cubic Be2PtRu [Fm-3m] was studied in r2SCAN, where its inverse absorption coefficient α⁻¹ at 30.4 nm from time-dependent density functional theory equals 20.8 nm, its inverse absorption coefficient α⁻¹ at 58.4 nm from time-dependent density functional theory equals 6.1 nm, its TDDFT reflectance at 30.4 nm equals 0.88 % and its TDDFT reflectance at 58.4 nm equals 24.7 %.
tetragonal IrCr [P4/mmm] was studied in r2SCAN, where its inverse absorption coefficient α⁻¹ at 30.4 nm from time-dependent density functional theory equals 18.8 nm, its inverse absorption coefficient α⁻¹ at 58.4 nm from time-dependent density functional theory equals 4.2 nm, its TDDFT reflectance at 30.4 nm equals 0.94 % and its TDDFT reflectance at 58.4 nm equals 33.3 %.
tetragonal BeIrOsB2 [P4/nmm] was studied in LDA, where its inverse absorption coefficient α⁻¹ at 30.4 nm from time-dependent density functional theory equals 22.9 nm, its inverse absorption coefficient α⁻¹ at 58.4 nm from time-dependent density functional theory equals 5.4 nm, its TDDFT reflectance at 30.4 nm equals 1.56 % and its TDDFT reflectance at 58.4 nm equals 37.3 %.
trigonal UCs2Cl6 [P-3m1] was studied in LDA, where its inverse absorption coefficient α⁻¹ at 30.4 nm from time-dependent density functional theory equals 69.1 nm, its inverse absorption coefficient α⁻¹ at 58.4 nm from time-dependent density functional theory equals 12.1 nm, its TDDFT reflectance at 30.4 nm equals 0.46 %, its TDDFT reflectance at 58.4 nm equals 9.1 % and its absorption length ratio L_abs(30.4 nm)/L_abs(58.4 nm) equals 5.7.